Task: estimate the r2SCAN on HSE06 geometries result for Tc on Si's site in 4H-SiC (space group P63mc) (4H polytype, charge 0, spin 1/2, on the quasi-cubic site of Si, about C1 symmetry, nucleus: Tc with 4 C at 1.97 to 2.04 Å, part of the defect and with the most spin) (remark: not checked against measurements).
Answer: quadrupole coupling eQVzz/h of ⁹⁹Tc -34.2 MHz

Q: What does PBEsol on HSE06 geometries give for Tc at the Si position in zincblende Si0.5Ge0.5 (an ordered alloy, charge 0, spin 1/2, about D2d symmetry, nucleus: Tc with 4 Ge at 2.42 to 2.43 Å, part of the defect and with the most spin) (remark: not checked against measurements; another electronic state than HSE06's; not a gapped ground state in this method)?
A: The quadrupole coupling eQVzz/h of ⁹⁹Tc is -10.2 MHz.